Calculated properties

crystal	system	functional	remark	quadrupole interaction constant C_Q of the ⁷¹Ga nucleus [MHz]
am-InGaZnO$_{4}$	Ga atom (bonded to 4 O; 2.62 Å from the defect) at interstitial H (charge -1; as a hydroxyl; nearest metals Ga at 2.3 Å, In at 2.4 Å, Ga at 2.4 Å, Ga at 2.6 Å and In at 3.0 Å)	LAK on r2SCAN geometries	such values missed their lab check; a learned potential made the glass; metals trap two of the electrons, and in HSE06 such forms are almost never as stable as charge +1; includes a lasting rearrangement of the glass	22.7